According to DFT-PBE, a sheet of Sb3InSe2Te4 has a hole mass (harmonic mean over directions) of 0.544 m_e.